Computed values

Calculations on an interstitial hydrogen atom paired with a carbon antisite on the silicon site (H<sub>i</sub>–C<sub>Si</sub>) in 4H-carborundum (4H polytype, charge 0, spin 1/2, on the hexagonal site of Si, about Cs symmetry, nucleus: C with 3 C at 1.57 Å and 1 H at 1.65 Å, part of the defect and with the most spin) with DFT-HSE06 yield an isotropic HFCC for ¹³C of 103 MHz, a b(¹³C) (where A∥ = a + 2b) of 61.4 MHz, a local spin population from Voronoi analysis of 0.524 electrons, a s-orbital spin population in the atom's PAW sphere of 0.026 electrons and a net p-electron spin within the atom's projector augmented-wave sphere of 0.334 electrons.
With r2SCAN+rVV10, we obtain for a surface In atom (bonded to 5 O; 1.5 Å below the adsorbate-free surface's top heavy atom) beside the adsorbed product of the step O-H* + Hf(NEtMe)4 → O-Hf(NEtMe)3* + HNEtMe on In<sub>2</sub>O<sub>3</sub>(111) (bixbyite, hydroxylated, bridging OH: 3.4 nm⁻²) (at a coverage of 0.56/nm²) (remark: the product may have lower forms) a shortest In–O bond length of 2.09 angstrom and a longest In–O bond length of 2.27 angstrom.
Calculations on the etch step (*Si)SiF3 + HCl(g) → *SiH + SiClF3(g) (HCl breaking the last Si-Si back bond; once the site has reacted with 2 F2) on (2×1)-reconstructed Si(100) surface with each dimer atom capped by a single F (1.18 nm² surface cell) with r2SCAN+rVV10 (remark: this method missed its lab check on barriers) yield an activation energy from the adsorbed state of 1.65 eV, a barrier height relative to the separated reactants of 1.49 eV and a largest forward energy span between any two states of the reaction profile, including desorption of 1.65 eV.
With DFT-PBEsol, we obtain for a 4-atom Ni cluster on a free monolayer of MoS2, with one top S in 16 missing (lowest form found, unreacted with the surface) (remark: the same calculation in r2SCAN+rVV10 missed its lab check; each separated part has a vacancy of its own) an E<sub>b</sub> = [n E<sub>adatom</sub>/slab − E<sub>cluster</sub>/slab − (n − 1) E<sub>slab</sub>]/n of -0.36 eV, an energy cost of splitting off one atom as an isolated adatom of -0.78 eV and a ΔE of fission into supported clusters of size 2 and 2 of 0.13 eV.